Within r²SCAN, an ordered Ta₀.₈Nb₀.₂C(001) slab in I4/m, No. 87 (8.9 Å film) is found to have a computed band gap of 0.0 eV.

Within BEEF-vdW, an ordered In₀.₅Al₀.₅Se(010) slab in Cc, No. 9 (4.3 Å film) is found to have a computed band gap of 1.7 eV.

an intermetallic Fe₂Al(101) slab in I4/mmm, No. 139 (13.6 Å film) was studied in HSE, where its computed band gap equals 0.0 eV.

A thin (001)-oriented layer of Ti₂As (titanium arsenide) (about 14 Å thick) was studied in DFT-LDA, where its computed band gap equals 0.0 eV.

Within HSE, MgGa₂SeSTe₂ in P1, No. 1 is found to have a computed band gap of 2.5 eV.

Within r²SCAN, intermetallic ZnInAl₁₀ in C2/m, No. 12 is found to have a computed band gap of 0.0 eV.

Within r²SCAN, a (100) film of BaNi2Si (about 10 Å thick, with La for the outermost Ba) is found to have a computed band gap of 0.0 eV.

Within HSE, Ti2AlC in R3m is found to have a computed band gap of 0.0 eV. Measurements on Ti2AlC (MAX phase, P63/mmc) find a band gap of 0 eV (a metal, no gap).

Within HSE06+D3, Hf₃S₅Te in P31m, No. 157 is found to have a computed band gap of 1.5 eV.

Within r²SCAN, an intermetallic TiPd₈(001) slab in I4/mmm, No. 139 (5.8 Å film) is found to have a computed band gap of 0.0 eV.

A (101̄0)-oriented surface of Ba₂MgF₆ (barium magnesium fluoride) in P3̄m1, No. 164 (9.9 Å film) was studied in GW (G0W0 from PBEsol) (remark: doubtful), where its computed band gap equals 8.3 eV.

Within WC, the (111) surface of Li2PtH6 in Fm-3m (11.4 Å film) is found to have a computed band gap of 3.3 eV.

Within GGA-PBEsol, ordered CaTa₁.₅Nb₀.₅Ru₃ in I4mm, No. 107 is found to have a computed band gap of 0.0 eV.

The (100) surface of HfZrAs2S2 in Imm2 (5.3 Å film) was studied in GGA-PBEsol, where its computed band gap equals 0.0 eV.

Hf2NiGeSi in C2/m was studied in HSE, where its computed band gap equals 0.0 eV.

The (010) surface of Tb2Fe2CSi2 in C2/m (5.8 Å film) was studied in GGA-PBEsol, where its computed band gap equals 0.0 eV.